Calculated properties

formula  symmetry  functional  result
monoclinic NbKPSe$_5$  C2/m, monoclinic  HSE  theoretical lowest direct bandgap 1.32 eV; theoretical fundamental gap including spin–orbit effects 1.29 eV
orthorhombic TaCeLaN$_4$  Cmcm, orthorhombic  r²SCAN  theoretical lowest direct bandgap 0.55 eV; theoretical fundamental gap including spin–orbit effects 0.43 eV
orthorhombic RhCo$_2$S$_4$  Imma, orthorhombic  HSE  theoretical lowest direct bandgap 1.51 eV
C20H26N4O6  P-1  HSE  theoretical lowest direct bandgap 4.62 eV; theoretical fundamental gap including spin–orbit effects 4.59 eV